Relaxed structures from a DFT study of As on Ga's site near the interface of pseudomorphic In0.5Ga0.5As on InP(001)

They can include metastable forms and reference structures, such as a clean host or a free molecule. Learned potentials proposed many of the starting structures, and made any amorphous part.

A periodic cell (As113Ga47In144P80, charge +1, net moment 1 μB), relaxed in HSE06:
384
Lattice="11.8138 11.8138 0 -11.8138 11.8138 0 0 0 35.5036" pbc="T T T"
As -1.534 1.568 0.742
As 1.536 4.338 0.744
As -7.442 7.476 0.741
As -1.535 7.475 0.743
As 4.37 7.476 0.744
As -4.372 10.245 0.742
As 1.536 10.244 0.743
As 7.441 10.246 0.742
As -7.443 13.384 0.743
As -1.536 13.383 0.742
As 4.372 13.382 0.742
As -4.373 16.153 0.743
As 1.535 16.152 0.741
As 7.443 16.15 0.742
As -1.536 19.292 0.742
As 1.535 22.06 0.742
In 0 0.001 2.172
Ga 2.953 2.954 2.226
In 0 5.906 2.173
In 5.906 5.909 2.173
Ga -8.862 8.86 2.22
Ga -2.955 8.859 2.221
Ga 2.953 8.86 2.226
Ga 8.86 8.864 2.222
In -5.908 11.813 2.169
In 0.001 11.815 2.169
In 5.906 11.814 2.173
Ga -2.953 14.769 2.221
Ga 2.954 14.768 2.22
Ga 8.86 14.764 2.222
In 0 17.723 2.169
In 5.906 17.719 2.169
As -1.596 4.45 3.667
As 4.309 4.457 3.671
As -4.309 7.356 3.666
As 1.598 7.358 3.671
As -7.506 10.363 3.666
As -1.596 10.36 3.666
As 4.309 10.361 3.671
As 10.216 10.364 3.668
As -10.216 13.267 3.67
As -4.311 13.268 3.666
As 1.599 13.266 3.666
As 7.504 13.265 3.668
As -1.599 16.272 3.667
As 4.31 16.267 3.666
As -4.312 19.178 3.667
As 1.596 19.175 3.666
In -0.001 2.951 5.114
Ga -2.956 5.898 5.149
In -5.915 8.852 5.1
In 0 8.86 5.108
In 5.907 8.863 5.114
Ga -2.954 11.814 5.143
In -5.907 14.768 5.108
In 0.007 14.776 5.1
In 5.907 14.765 5.107
Ga -2.952 17.73 5.149
Ga 2.953 17.721 5.148
In -0.001 20.677 5.107
Ga 2.953 5.907 5.16
Ga -8.862 11.813 5.154
Ga 2.955 11.816 5.154
Ga 8.86 11.814 5.156
As -4.323 4.417 6.604
As 1.585 4.42 6.609
As -1.579 7.382 6.6
As 4.322 7.394 6.609
As -10.232 10.33 6.605
As -4.325 10.325 6.594
As 1.585 10.324 6.606
As 7.491 10.33 6.607
As -7.492 13.304 6.606
As -1.583 13.303 6.594
As 4.325 13.298 6.605
As 10.229 13.299 6.607
As -4.329 16.246 6.6
As 1.585 16.238 6.603
As -1.585 19.211 6.604
As 4.321 19.205 6.603
Ga -2.988 8.825 8.043
Ga -2.919 14.804 8.043
Ga 2.95 2.953 8.08
In -0.001 5.899 8.078
In 5.907 5.915 8.078
Ga 2.957 8.862 8.08
Ga 8.861 8.864 8.075
In -5.929 11.782 8.052
In 0.022 11.846 8.053
In 5.909 11.815 8.073
In 11.811 11.813 8.073
Ga 2.961 14.773 8.066
Ga 8.859 14.764 8.075
In 0.007 17.732 8.063
In 5.899 17.71 8.063
Ga 2.946 20.669 8.066
As -1.592 4.426 9.546
As 4.314 4.435 9.544
As -4.318 7.368 9.544
As 1.593 7.38 9.544
As -7.514 10.337 9.546
As -1.553 10.288 9.5
As 4.319 10.338 9.546
As 10.221 10.34 9.546
As -10.227 13.291 9.546
As -4.354 13.34 9.5
As 1.606 13.291 9.546
As 7.499 13.289 9.546
As 4.315 16.242 9.546
As -1.59 16.261 9.544
As -4.316 19.203 9.546
As 1.591 19.2 9.546
In -0.002 2.951 11.021
Ga -2.953 5.893 11.017
Ga 2.953 5.907 11.023
In -5.93 8.836 10.983
In 5.909 8.864 11.021
Ga -8.875 11.814 11.017
As -2.953 11.814 11.015
Ga 2.968 11.814 11.017
Ga 8.86 11.814 11.016
In 0.023 14.792 10.983
In 5.909 14.764 11.012
Ga -2.954 17.736 11.017
Ga 2.953 17.721 11.009
In -0.003 20.678 11.012
In 0.023 8.837 11.05
In -5.931 14.792 11.05
As -4.323 4.433 12.487
As 1.584 4.437 12.488
As -1.582 7.361 12.49
As 4.322 7.378 12.488
As -10.235 10.346 12.487
As -4.359 10.301 12.531
As 1.598 10.345 12.489
As 7.492 10.347 12.487
As -7.506 13.283 12.489
As -1.549 13.328 12.531
As 4.327 13.283 12.487
As 10.228 13.281 12.487
As -4.326 16.268 12.49
As 1.585 16.255 12.49
As -1.585 19.195 12.487
As 4.321 19.187 12.49
Ga -2.952 2.95 13.939
Ga 2.945 2.959 13.948
Ga 2.961 8.856 13.948
Ga 8.858 8.865 13.939
Ga 2.958 14.766 13.933
Ga 2.949 20.676 13.933
In -0.004 0.002 13.982
In 0.007 5.896 13.992
In 5.899 5.918 13.992
Ga -2.919 8.827 13.97
In -5.932 11.845 14.005
In 0.025 11.784 14.005
In 5.91 11.813 13.982
Ga -2.989 14.802 13.97
In -0.002 17.729 13.977
In 5.908 17.714 13.977
As -1.598 4.402 15.428
As 4.308 4.408 15.43
As -4.316 7.399 15.432
As 1.598 7.406 15.43
As -7.507 10.307 15.428
As -1.596 10.312 15.439
As 4.312 10.315 15.428
As 10.216 10.314 15.426
As -10.219 13.313 15.428
As -4.312 13.317 15.439
As 1.599 13.321 15.427
As 7.504 13.314 15.426
As -1.592 16.23 15.432
As 4.309 16.219 15.423
As -4.31 19.227 15.428
As 1.597 19.223 15.423
In -0.001 2.951 16.927
Ga -2.952 5.899 16.878
Ga 2.953 5.907 16.88
In -5.908 8.859 16.927
In 0.007 8.853 16.935
In 5.907 8.863 16.927
Ga -8.863 11.815 16.874
Ga -2.954 11.814 16.886
Ga 2.955 11.813 16.874
Ga 8.86 11.814 16.871
In -5.915 14.775 16.935
In 0 14.769 16.927
In 5.908 14.765 16.921
Ga -2.956 17.73 16.878
Ga 2.953 17.721 16.866
In -0.001 20.677 16.921
As -4.373 4.519 18.355
As 1.534 4.521 18.357
As -1.537 7.289 18.356
As 4.372 7.293 18.357
As -10.279 10.429 18.353
As -4.374 10.428 18.356
As 1.537 10.431 18.356
As 7.442 10.432 18.354
As -7.445 13.198 18.357
As -1.534 13.201 18.356
As 4.372 13.2 18.353
As 10.277 13.197 18.355
As -4.371 16.34 18.356
As 1.536 16.339 18.351
As -1.534 19.11 18.355
As 4.37 19.103 18.352
In -2.953 2.951 19.915
In 2.952 2.954 19.917
In -8.861 8.86 19.912
In -2.952 8.859 19.917
In 2.954 8.861 19.917
In 8.859 8.863 19.915
In -2.956 14.769 19.917
In 2.953 14.768 19.912
In 0 0 19.961
In -5.907 5.906 19.96
In 0 5.906 19.964
In 5.906 5.909 19.964
In -5.908 11.815 19.963
In 0 11.813 19.963
In 5.906 11.814 19.961
In -0.001 17.722 19.96
P 1.47 1.498 21.41
P -1.472 4.408 21.41
P -4.437 7.405 21.408
P 1.47 7.405 21.41
P 7.378 7.406 21.409
P -7.378 10.315 21.408
P -1.471 10.316 21.41
P 4.436 10.317 21.409
P -4.437 13.312 21.41
P 1.471 13.313 21.407
P 7.377 13.312 21.409
P -7.378 16.223 21.41
P -1.47 16.224 21.408
P 4.435 16.223 21.407
P 1.471 19.219 21.407
P -1.471 22.13 21.409
In 0 2.954 22.906
In -2.954 5.907 22.867
In 2.953 5.907 22.869
In -5.907 8.86 22.904
In 0 8.86 22.906
In 5.906 8.861 22.905
In -8.861 11.814 22.867
In -2.954 11.814 22.869
In 2.953 11.815 22.867
In 8.86 11.814 22.868
In -5.908 14.768 22.906
In 0 14.768 22.904
In 5.906 14.768 22.904
In -2.954 17.721 22.867
In 2.953 17.721 22.867
In 0 20.675 22.904
P -4.426 4.438 24.355
P 1.482 4.438 24.356
P -1.483 7.377 24.356
P 4.425 7.377 24.356
P -10.332 10.344 24.355
P -4.426 10.344 24.355
P 1.482 10.345 24.356
P 7.389 10.345 24.356
P -7.389 13.283 24.356
P -1.482 13.284 24.355
P 4.424 13.284 24.355
P 10.331 13.284 24.356
P -4.425 16.252 24.356
P 1.482 16.252 24.355
P -1.482 19.191 24.355
P 4.424 19.19 24.355
In 0 0 25.83
In -2.954 2.954 25.829
In 2.953 2.954 25.829
In -5.907 5.907 25.829
In -0.001 5.907 25.83
In 5.906 5.907 25.83
In -8.861 8.861 25.829
In -2.954 8.861 25.829
In 2.953 8.861 25.829
In 8.86 8.861 25.829
In -5.907 11.814 25.83
In 0 11.814 25.83
In 5.906 11.814 25.83
In -2.954 14.768 25.829
In 2.953 14.768 25.829
In 0 17.721 25.829
P 1.475 1.477 27.3
P -1.476 4.431 27.301
P 4.431 4.431 27.301
P -4.432 7.384 27.3
P 1.475 7.384 27.301
P 7.382 7.384 27.301
P -7.383 10.337 27.3
P -1.476 10.337 27.3
P 4.431 10.338 27.3
P 10.338 10.337 27.3
P -4.432 13.291 27.3
P 1.475 13.291 27.3
P 7.382 13.291 27.3
P -1.476 16.244 27.3
P 4.431 16.244 27.3
P 1.475 19.198 27.3
In 0 2.954 28.773
In -2.954 5.907 28.773
In 2.953 5.907 28.773
In -5.907 8.861 28.772
In 0 8.861 28.773
In 5.906 8.861 28.772
In -8.861 11.814 28.773
In -2.954 11.814 28.773
In 2.953 11.814 28.773
In 8.86 11.814 28.773
In -5.907 14.768 28.773
In 0 14.768 28.772
In 5.906 14.768 28.772
In -2.954 17.721 28.773
In 2.953 17.721 28.773
In 0 20.674 28.772
P -1.482 1.484 30.245
P -4.425 4.423 30.245
P 1.482 4.423 30.245
P -7.389 7.391 30.245
P -1.482 7.391 30.245
P 4.425 7.391 30.245
P -10.332 10.33 30.245
P -4.425 10.33 30.245
P 1.482 10.33 30.245
P 7.388 10.33 30.245
P -7.389 13.298 30.245
P -1.482 13.298 30.245
P 4.425 13.298 30.245
P -4.425 16.237 30.245
P 1.482 16.237 30.245
P -1.482 19.205 30.245
In 0 0.001 31.697
In -2.954 2.954 31.734
In 2.953 2.954 31.735
In -5.907 5.907 31.697
In 0 5.907 31.698
In 5.906 5.907 31.698
In -8.861 8.861 31.734
In -2.954 8.861 31.735
In 2.953 8.861 31.735
In 8.86 8.861 31.734
In -5.907 11.814 31.697
In 0 11.814 31.697
In 5.907 11.814 31.697
In -2.954 14.768 31.735
In 2.953 14.767 31.734
In 0 17.721 31.697
P -1.471 4.452 33.192
P 4.436 4.452 33.193
P -4.436 7.362 33.192
P 1.47 7.362 33.193
P -7.378 10.359 33.192
P -1.471 10.359 33.193
P 4.436 10.359 33.192
P 10.342 10.359 33.191
P -10.343 13.27 33.192
P -4.437 13.27 33.193
P 1.47 13.269 33.192
P 7.378 13.269 33.191
P -1.471 16.266 33.192
P 4.436 16.265 33.191
P -4.437 19.176 33.192
P 1.47 19.177 33.191
In 0 2.954 34.641
In -5.907 8.86 34.639
In 0 8.861 34.641
In 5.906 8.861 34.641
In -5.907 14.768 34.641
In 0 14.768 34.639
In 5.907 14.767 34.639
In 0 20.675 34.639
In -2.954 5.906 34.687
In 2.953 5.907 34.688
In -8.861 11.815 34.687
In -2.954 11.814 34.687
In 2.953 11.814 34.687
In 8.86 11.814 34.687
In -2.954 17.722 34.687
In 2.953 17.721 34.686

A periodic cell (As113Ga47In144P80), relaxed in HSE06:
384
Lattice="11.8138 11.8138 0 -11.8138 11.8138 0 0 0 35.5036" pbc="T T T"
As -1.537 1.564 0.732
As 1.535 4.339 0.738
As -7.444 7.475 0.741
As -1.536 7.475 0.742
As 4.371 7.476 0.738
As -4.372 10.245 0.744
As 1.535 10.246 0.742
As 7.443 10.251 0.732
As -7.442 13.383 0.742
As -1.535 13.383 0.744
As 4.371 13.384 0.741
As -4.372 16.154 0.742
As 1.536 16.154 0.741
As 7.44 16.15 0.74
As -1.534 19.292 0.74
As 1.535 22.058 0.741
Ga 2.952 2.955 2.223
In 0 5.905 2.173
In 5.906 5.91 2.173
Ga -8.861 8.86 2.224
Ga -2.955 8.858 2.226
Ga 2.954 8.859 2.223
Ga 8.861 8.871 2.216
In -5.908 11.814 2.176
In 0 11.815 2.176
In 5.909 11.814 2.17
In 11.811 11.814 2.17
Ga -2.953 14.77 2.226
Ga 2.953 14.769 2.224
Ga 8.859 14.757 2.216
In 0.002 17.723 2.173
In 5.904 17.719 2.173
As -1.596 4.438 3.654
As 4.308 4.456 3.665
As -4.311 7.355 3.666
As 1.598 7.359 3.665
As -7.506 10.359 3.667
As -1.597 10.359 3.668
As 4.314 10.361 3.661
As 10.217 10.363 3.668
As -10.221 13.268 3.661
As -4.311 13.269 3.668
As 1.598 13.269 3.667
As 7.503 13.265 3.668
As -1.596 16.273 3.666
As 4.309 16.267 3.67
As -4.312 19.191 3.654
As 1.597 19.175 3.67
In 0 2.951 5.114
Ga -2.955 5.883 5.136
In -5.909 8.858 5.111
In 0.001 8.858 5.112
In 5.906 8.864 5.114
Ga -8.867 11.816 5.148
Ga 2.96 11.813 5.148
In -5.909 14.77 5.112
In 0.001 14.771 5.111
In 5.904 14.764 5.116
Ga -2.953 17.745 5.136
In 0.002 20.679 5.116
Ga 2.953 5.907 5.157
Ga -2.954 11.814 5.152
Ga 8.86 11.814 5.157
Ga 2.953 17.721 5.158
As -4.324 4.417 6.604
As 1.584 4.42 6.605
As -1.58 7.357 6.574
As 4.322 7.395 6.605
As -10.227 10.332 6.607
As -4.321 10.325 6.6
As 1.593 10.329 6.593
As 7.49 10.332 6.607
As -7.5 13.299 6.593
As -1.587 13.304 6.6
As 4.319 13.297 6.607
As 10.23 13.297 6.607
As 1.582 16.238 6.607
As -4.328 16.271 6.574
As -1.584 19.212 6.604
As 4.324 19.204 6.607
Ga -2.958 8.81 8.029
Ga -2.95 14.818 8.029
In 0.001 0 8.077
Ga 2.954 2.952 8.074
In 0.001 5.903 8.075
In 5.905 5.912 8.076
Ga -8.856 8.863 8.077
Ga 2.952 8.862 8.074
Ga 8.86 8.864 8.076
In -5.918 11.811 8.054
In 0.01 11.817 8.053
In 5.905 11.815 8.077
Ga 2.948 14.766 8.077
Ga 8.86 14.765 8.076
In 0.002 17.729 8.075
In 5.905 17.713 8.075
As -1.59 4.427 9.546
As 4.31 4.436 9.543
As -4.314 7.375 9.543
As 1.597 7.378 9.543
As -7.491 10.34 9.548
As -1.547 10.251 9.459
As 4.312 10.338 9.547
As 10.223 10.338 9.547
As -10.22 13.29 9.547
As 1.583 13.289 9.548
As 7.497 13.29 9.547
As -4.361 13.377 9.46
As 4.311 16.241 9.547
As -1.594 16.254 9.543
As -4.318 19.202 9.546
As 1.595 19.201 9.547
In 0.002 2.952 11.018
Ga -2.954 5.899 11.016
Ga 2.953 5.907 11.013
In -5.915 8.841 11.013
In 0.008 8.84 11.02
In 5.904 8.863 11.018
Ga -8.858 11.814 11.017
As -2.953 11.814 11.017
Ga 2.95 11.814 11.017
Ga 8.86 11.814 11.016
In -5.915 14.788 11.021
In 0.008 14.788 11.013
In 5.904 14.766 11.016
Ga -2.954 17.73 11.016
Ga 2.953 17.721 11.02
In 0.002 20.677 11.016
As -4.325 4.434 12.488
As 1.588 4.435 12.487
As -1.586 7.366 12.491
As 4.318 7.379 12.487
As -10.227 10.346 12.487
As 1.576 10.348 12.485
As 7.49 10.346 12.487
As -7.483 13.281 12.485
As 4.319 13.282 12.487
As 10.23 13.282 12.487
As -4.322 16.262 12.491
As 1.589 16.258 12.491
As -1.583 19.194 12.488
As 4.318 19.184 12.49
As -4.369 10.261 12.574
As -1.539 13.369 12.575
Ga -8.86 8.862 13.94
Ga 2.948 8.863 13.937
Ga 8.86 8.864 13.938
Ga -8.856 14.766 13.937
Ga 2.952 14.767 13.94
Ga 8.86 14.765 13.938
In 0.001 0.001 13.978
In 0.002 5.899 13.981
In 5.904 5.916 13.981
Ga -2.949 8.812 13.983
In -5.919 11.818 14.004
In 0.012 11.811 14.004
In 5.905 11.814 13.978
Ga -2.959 14.817 13.984
In 0.001 17.725 13.98
In 5.905 17.717 13.98
As -1.597 4.401 15.429
As 4.311 4.408 15.425
As 1.595 7.406 15.425
As -7.514 10.313 15.441
As -1.6 10.309 15.433
As 4.306 10.316 15.426
As 10.217 10.316 15.426
As -10.213 13.312 15.426
As -4.308 13.319 15.433
As 1.607 13.316 15.441
As 7.503 13.312 15.426
As 4.309 16.218 15.428
As -4.311 19.228 15.429
As 1.597 19.224 15.428
As -4.314 7.374 15.458
As -1.594 16.255 15.458
In 0.003 2.95 16.92
Ga -2.953 5.883 16.892
Ga 2.953 5.907 16.87
In -5.909 8.858 16.924
In 0.001 8.857 16.925
In 5.903 8.865 16.92
Ga -8.868 11.813 16.88
Ga -2.954 11.814 16.875
Ga 2.96 11.816 16.88
Ga 8.86 11.814 16.871
In -5.908 14.771 16.925
In 0.001 14.771 16.924
In 5.906 14.764 16.922
Ga -2.955 17.746 16.892
Ga 2.953 17.721 16.871
In 0 20.678 16.922
As -4.374 4.506 18.37
As 1.535 4.521 18.353
As -1.534 7.287 18.358
As 4.371 7.293 18.353
As -10.283 10.429 18.363
As -4.373 10.428 18.355
As 1.536 10.428 18.357
As 7.44 10.431 18.355
As -7.444 13.201 18.357
As -1.535 13.201 18.355
As 4.376 13.199 18.363
As 10.28 13.198 18.355
As -4.373 16.341 18.358
As 1.536 16.338 18.358
As -1.534 19.123 18.37
As 4.371 19.104 18.358
In 2.953 2.955 19.913
In -8.861 8.859 19.914
In -2.953 8.858 19.911
In 2.954 8.86 19.913
In 8.858 8.871 19.922
In -2.954 14.77 19.911
In 2.954 14.769 19.914
In 8.862 14.757 19.922
In 0.002 5.905 19.961
In 5.904 5.91 19.961
In -5.908 11.815 19.958
In 0 11.814 19.958
In 5.91 11.814 19.964
In 11.81 11.815 19.964
In 0 17.724 19.961
In 5.906 17.719 19.961
P 1.47 1.5 21.411
P -1.469 4.407 21.412
P -4.436 7.404 21.41
P 1.472 7.404 21.411
P 7.376 7.407 21.412
P -7.378 10.316 21.41
P -1.471 10.316 21.408
P 4.436 10.315 21.411
P -4.436 13.313 21.408
P 1.47 13.312 21.41
P 7.378 13.307 21.42
P -7.379 16.224 21.411
P -1.471 16.224 21.41
P 4.435 16.223 21.414
P 1.471 19.22 21.414
P -1.472 22.135 21.42
In 0.001 2.954 22.906
In -2.953 5.906 22.866
In 2.953 5.907 22.869
In -5.907 8.861 22.902
In 0 8.861 22.902
In 5.905 8.861 22.906
In -8.86 11.814 22.866
In -2.954 11.814 22.864
In 2.953 11.814 22.866
In 8.86 11.814 22.878
In -5.907 14.768 22.902
In -0.001 14.768 22.902
In 5.906 14.767 22.906
In -2.954 17.722 22.866
In 2.953 17.721 22.869
In 0 20.675 22.906
P -4.425 4.438 24.358
P 1.482 4.438 24.359
P -1.482 7.377 24.356
P 4.424 7.377 24.359
P -10.331 10.346 24.358
P -4.425 10.345 24.355
P 1.481 10.344 24.356
P 7.387 10.343 24.362
P -7.389 13.284 24.356
P -1.483 13.284 24.355
P 4.424 13.283 24.358
P 10.333 13.286 24.362
P -4.425 16.252 24.356
P 1.481 16.251 24.357
P -1.483 19.19 24.358
P 4.425 19.191 24.357
In 0.001 0 25.832
In -2.954 2.956 25.831
In 2.954 2.954 25.829
In -5.907 5.908 25.829
In -0.001 5.908 25.83
In 5.907 5.907 25.83
In -8.86 8.861 25.829
In -2.954 8.861 25.827
In 2.952 8.861 25.829
In 8.86 8.859 25.831
In -5.907 11.814 25.828
In -0.001 11.814 25.828
In 5.905 11.814 25.832
In -2.954 14.767 25.827
In 2.952 14.767 25.829
In -0.001 17.721 25.829
P 1.477 1.478 27.302
P -1.475 4.432 27.302
P 4.432 4.43 27.302
P -4.431 7.385 27.3
P 1.475 7.385 27.302
P 7.382 7.383 27.302
P -7.382 10.338 27.3
P -1.476 10.338 27.3
P 4.43 10.337 27.302
P 10.338 10.337 27.302
P -4.431 13.291 27.3
P 1.474 13.291 27.3
P 7.382 13.291 27.302
P -1.476 16.243 27.3
P 4.431 16.245 27.3
P 1.475 19.198 27.3
In 0 2.955 28.773
In -2.954 5.909 28.773
In 2.953 5.907 28.773
In -5.907 8.861 28.773
In -0.001 8.861 28.773
In 5.906 8.86 28.773
In -8.859 11.814 28.773
In -2.954 11.814 28.773
In 2.951 11.814 28.773
In 8.86 11.814 28.773
In -5.907 14.767 28.773
In -0.001 14.767 28.773
In 5.906 14.768 28.773
In -2.954 17.719 28.773
In 2.953 17.721 28.773
In 0 20.674 28.773
P -1.482 1.485 30.244
P -4.426 4.425 30.244
P 1.482 4.424 30.246
P -7.389 7.392 30.244
P -1.483 7.392 30.246
P 4.424 7.391 30.246
P -10.331 10.33 30.244
P -4.425 10.331 30.246
P 1.48 10.331 30.246
P 7.388 10.33 30.244
P -7.388 13.298 30.246
P -1.483 13.298 30.246
P 4.423 13.299 30.244
P -4.425 16.236 30.246
P 1.481 16.237 30.244
P -1.482 19.203 30.244
In 0.001 0.001 31.696
In -2.954 2.956 31.733
In 2.954 2.954 31.735
In -5.907 5.908 31.698
In -0.001 5.908 31.698
In 5.907 5.907 31.698
In -8.86 8.861 31.735
In -2.954 8.861 31.737
In 2.952 8.861 31.735
In 8.86 8.859 31.733
In -5.907 11.814 31.7
In -0.001 11.814 31.7
In 5.905 11.814 31.696
In -2.954 14.767 31.737
In 2.952 14.767 31.735
In -0.001 17.72 31.698
P -1.472 4.452 33.19
P 4.436 4.451 33.191
P -4.437 7.363 33.192
P 1.47 7.364 33.191
P -7.378 10.359 33.192
P -1.472 10.359 33.193
P 4.435 10.36 33.19
P 10.344 10.357 33.186
P -10.343 13.269 33.19
P -4.436 13.269 33.193
P 1.47 13.27 33.192
P 7.376 13.272 33.186
P -1.471 16.266 33.192
P 4.435 16.266 33.189
P -4.436 19.176 33.19
P 1.471 19.176 33.189
In 0 2.954 34.639
In -5.907 8.861 34.643
In -0.001 8.861 34.643
In 5.906 8.861 34.639
In -5.907 14.768 34.643
In 0 14.768 34.643
In 5.905 14.768 34.639
In 0.001 20.675 34.639
In -2.954 5.906 34.689
In 2.953 5.907 34.687
In -8.861 11.814 34.689
In -2.954 11.814 34.691
In 2.953 11.814 34.689
In 8.86 11.814 34.677
In -2.953 17.722 34.689
In 2.953 17.721 34.686
